Computed values

YSc4Cu5 [P4/mmm]; r²SCAN; maximum ρλ over the transport axes 21.8 ×10⁻¹⁶ Ω m²
Ag8Pd4Ba [I4/mmm]; r²SCAN; interband imaginary permittivity ε″ at 0.5 eV 40; interband imaginary permittivity ε″ at 0.75 eV 49; interband imaginary permittivity ε″ at 1 eV 43; interband imaginary permittivity ε″ at 1.25 eV 22; interband imaginary permittivity ε″ at 1.5 eV 14; interband imaginary permittivity ε″ at 2 eV 11
C15H14Cl2CuN6O2 [P-1]; r²SCAN+rVV10; E_VBM − E_VBM(opposite spin) 0.01 eV; CBM offset between the two spin channels 1.53 eV
Ba4GeI3 [P2/c]; r²SCAN+rVV10; DOS at the Fermi level 0.35 per eV per atom
GaCuLa [P6_3/mmc]; r²SCAN; maximum ρλ over the transport axes 17.2 ×10⁻¹⁶ Ω m²; spin polarization of the current -36 %
Pd5SbTe [P4/mmm]; r²SCAN; unscreened Drude ħω_p 5.38 eV; minimum Drude plasma frequency over polarization directions 4.89 eV; lowest plasmon energy ħω_pl 14.96 eV; −Re(ε)/Im(ε) at a wavelength of 633 nm 0.52; solar absorptance at zero transmittance 39 %; luminous transmittance of a 10 nm thick film 42 %
Al4GaNi2 [R-3m]; r²SCAN; real part of the dielectric constant at a wavelength of 633 nm -6.3; imaginary part of the dielectric constant at a wavelength of 633 nm 9.2
AuNiS2 [P6_3/mmc]; r²SCAN; intensity reflection coefficient at 450 nm 38 %; intensity reflection coefficient at 550 nm 43 %; intensity reflection coefficient at 633 nm 34 %; intensity reflection coefficient at 650 nm 34 %
SnZrSc [P4/nmm]; r²SCAN; intensity reflection coefficient at 450 nm 47 %; intensity reflection coefficient at 550 nm 56 %; intensity reflection coefficient at 633 nm 54 %; intensity reflection coefficient at 650 nm 54 %
Ga2Cu2ZrHf [P-6m2]; r²SCAN; intensity reflection coefficient at 450 nm 43 %; intensity reflection coefficient at 550 nm 48 %; intensity reflection coefficient at 633 nm 52 %; intensity reflection coefficient at 650 nm 53 %
IrSbS [P2_1/c]; r²SCAN; Pugh's ductility index (B/G) 1.68; speed of sound (longitudinal) 5.17 km/s; transverse elastic wave velocity vt 2.98 km/s; average speed of sound 3.31 km/s; Debye temperature θD 367 K; lower limit of lattice thermal conductivity 0.86 W/(m K)
TcKRbF6 [P-31c]; r²SCAN; Nv at 300 K 1.6e+21 per cm³; energy offset ΔE to the next same-spin valence band 0.00 eV; energy spacing ΔE between the α- and β-spin valence-band tops 2.65 eV
AlAuTa [P4/nmm]; r²SCAN; real part of the dielectric constant at a wavelength of 633 nm 2.3; imaginary part of the dielectric constant at a wavelength of 633 nm 24
Al4P6S18 [C2]; r²SCAN+rVV10; shear modulus 21.8 GPa; E-modulus 53.7 GPa; negative ratio of transverse to axial strain 0.23; D_calc 2.52 g/cm^3; hydrostatic bulk modulus 26.1 GPa; universal anisotropy index (5G_V/GR + KV/KR − 6) 5.6
B-Ta2O5 [C2/c]; r²SCAN; ΔE(VB1–VB2) 0.20 eV
C4H5BrN2S [Pca2_1]; r²SCAN+rVV10; avg. Bader vol. (C) 9.7 Å^3; avg. Bader vol. (H) 4.6 Å^3; avg. Bader vol. (N) 13.7 Å^3; avg. Bader vol. (S) 34.0 Å^3; avg. Bader vol. (Br) 41.6 Å^3